Simulation summary

Ta2N3F in P-1, triclinic
functional: r2SCAN meta-GGA
shear modulus: 90 GPa
Young's modulus: 238 GPa

Ta2Mn3Ge in P63/mmc, hexagonal
functional: r2SCAN meta-GGA
shear modulus: 119 GPa
Young's modulus: 292 GPa